First-principles data

Al6Zn2Au (P-62m), in the unit cell of NiZn2Al6
functional: DFT (LDA)
average DOS within approximately ±0.2 eV of the Fermi level: 0.253 states/eV per atom

AgNi3N (Pm-3m), ε_biax = +1.5% in the (001) plane
functional: r²SCAN+rVV10
average DOS within approximately ±0.2 eV of the Fermi level: 0.715 states/eV per atom
spin polarization near the Fermi level: -53.16 %
highest spin moment of any atom: 0.409 Bohr magnetons

GaCuPdMg (F-43m)
functional: SG4
average DOS within approximately ±0.2 eV of the Fermi level: 0.299 states/eV per atom
⟨vF⟩: 10.89 10⁵ m/s
G_Hill: 36.17 GPa
modulus of elasticity (Hill average): 98.64 GPa
C11: 137.3 GPa
C12: 112.2 GPa

ZnNb2 (P4/nmm)
functional: DFT-PBEsol
average DOS within approximately ±0.2 eV of the Fermi level: 0.924 states/eV per atom

PtMoNb2 (P4/mmm)
functional: M06-SX
average DOS within approximately ±0.2 eV of the Fermi level: 0.598 states/eV per atom
⟨vF⟩: 5.876 10⁵ m/s

MgTaIr2 (P4/mmm)
functional: LAK
average DOS within approximately ±0.2 eV of the Fermi level: 0.472 states/eV per atom
⟨vF⟩: 6.305 10⁵ m/s

Nb2WTiSi4 (Pmm2)
functional: rVV10
average DOS within approximately ±0.2 eV of the Fermi level: 0.496 states/eV per atom

Zr2P2O (C2/m), ε_biax = -3% in the (100) plane
functional: SG4
average DOS within approximately ±0.2 eV of the Fermi level: 0.195 states/eV per atom
elastic strain energy: 25.72 meV atom⁻¹
⟨σ∥⟩ (tension positive): -7.880 GPa

ordered WSi0.5Ge0.5 (Cmmm)
functional: DFT-PBEsol
average DOS within approximately ±0.2 eV of the Fermi level: 0.666 states/eV per atom
⟨vF⟩: 6.613 10⁵ m/s

VWGeSi3 (Cm)
functional: DFT (LDA)
average DOS within approximately ±0.2 eV of the Fermi level: 0.339 states/eV per atom

Pt2YCa (P4/mmm)
functional: DFT-HSE06
average DOS within approximately ±0.2 eV of the Fermi level: 0.412 states/eV per atom
⟨vF⟩: 6.688 10⁵ m/s
G_Hill: 35.93 GPa
modulus of elasticity (Hill average): 93.74 GPa
C11: 129.7 GPa
C12: 60.89 GPa

TaW3 (P4/mmm)
functional: DFT-PBEsol
average DOS within approximately ±0.2 eV of the Fermi level: 0.381 states/eV per atom
⟨vF⟩: 7.798 10⁵ m/s
intraband plasma frequency ωp (isotropic average): 7.280 eV
ħω_p,ab: 7.282 eV
Drude ħω_p (c-axis component): 7.274 eV
(ρλ)_avg over directions: 8.944 10⁻¹⁶ Ω m²

Ag4Ru (R-3m)
functional: HISS
average DOS within approximately ±0.2 eV of the Fermi level: 0.301 states/eV per atom
spin polarization near the Fermi level: -22.54 %
highest spin moment of any atom: 2.258 Bohr magnetons

MoTi2In (P4/mmm)
functional: WC
average DOS within approximately ±0.2 eV of the Fermi level: 0.731 states/eV per atom
⟨vF⟩: 3.125 10⁵ m/s

Rh3NaB (P6/mmm)
functional: DFT-r2SCAN
remark: doubtful
average DOS within approximately ±0.2 eV of the Fermi level: 0.915 states/eV per atom

CdAgPdBa (R3m)
functional: DFT-HSE06
average DOS within approximately ±0.2 eV of the Fermi level: 0.413 states/eV per atom
⟨vF⟩: 6.521 10⁵ m/s

Mn2Au3 (I4/mmm)
functional: rev-vdW-DF2
remark: not the ground state
average DOS within approximately ±0.2 eV of the Fermi level: 0.476 states/eV per atom
spin polarization near the Fermi level: -32.25 %
highest spin moment of any atom: 3.751 Bohr magnetons

GaTa2Si (R3m)
functional: WC
average DOS within approximately ±0.2 eV of the Fermi level: 0.628 states/eV per atom
⟨vF⟩: 3.780 10⁵ m/s

Ga3NPAs (P3m1)
functional: DFT-PBEsol
average DOS within approximately ±0.2 eV of the Fermi level: 0.087 states/eV per atom
G_Hill: 45.04 GPa
modulus of elasticity (Hill average): 116.0 GPa
C11: 146.1 GPa
C12: 63.19 GPa
C13: 51.11 GPa

PtZrS3Te (P3m1)
functional: SCAN
average DOS within approximately ±0.2 eV of the Fermi level: 0.166 states/eV per atom

Ti4GeC2S (P-6m2)
functional: DFT (LDA)
average DOS within approximately ±0.2 eV of the Fermi level: 0.363 states/eV per atom

SnTi2N (R3m)
functional: HSE12s
average DOS within approximately ±0.2 eV of the Fermi level: 0.445 states/eV per atom
⟨vF⟩: 4.923 10⁵ m/s

Ga2TiMg (P4/mmm), uniaxially strained by -0.8% along [001]
functional: DFT-r2SCAN
average DOS within approximately ±0.2 eV of the Fermi level: 0.342 states/eV per atom
⟨vF⟩: 5.706 10⁵ m/s
elastic strain energy: 0.494 meV atom⁻¹
tension-positive uniaxial stress: -1.264 GPa

ZnNiRuHf (Pmmm)
functional: HISS
average DOS within approximately ±0.2 eV of the Fermi level: 0.171 states/eV per atom
⟨vF⟩: 5.076 10⁵ m/s

CuLaP (P63/mmc), in the unit cell of LaRhP
functional: DFT-r2SCAN
remark: doubtful: the average over energy may be far from the value at the Fermi level itself, and can even change the other way
average DOS within approximately ±0.2 eV of the Fermi level: 0.758 states/eV per atom

NiRu (P-3m1)
functional: DFT-HSE06
average DOS within approximately ±0.2 eV of the Fermi level: 0.636 states/eV per atom
⟨vF⟩: 4.939 10⁵ m/s

MoNiO3 (R-3), ε_biax = +2% in the (0001) plane
functional: rVV10
average DOS within approximately ±0.2 eV of the Fermi level: 0.417 states/eV per atom
spin polarization near the Fermi level: 33.86 %
highest spin moment of any atom: 1.186 Bohr magnetons

BAl3Sb4 (R3m), at a pressure of 0.5 GPa
functional: DFT (LDA)
average DOS within approximately ±0.2 eV of the Fermi level: 0.034 states/eV per atom

ZnAgTi (P-6m2), in the unit cell of HfAgZn
functional: DFT (LDA)
average DOS within approximately ±0.2 eV of the Fermi level: 0.825 states/eV per atom
⟨vF⟩: 3.123 10⁵ m/s

InMoHf2 (P4/mmm), at a pressure of 6 GPa
functional: optB86b-vdW
average DOS within approximately ±0.2 eV of the Fermi level: 0.551 states/eV per atom
⟨vF⟩: 4.337 10⁵ m/s

Sn7C (Pmm2)
functional: MVS
average DOS within approximately ±0.2 eV of the Fermi level: 0.085 states/eV per atom

CuInMg (P4/nmm)
functional: r²SCAN+SOC
remark: doubtful
average DOS within approximately ±0.2 eV of the Fermi level: 0.312 states/eV per atom